Calculated properties

r2SCAN gives nickel substituting for rhodium in A15 Cr₃Rh (substituted fraction x = 1/8) a lattice constant a of 4.579 Å, a mean distance from the doped site to its 12 nearest neighbours of 2.487 Å and a change in volume per atom of -0.971 %.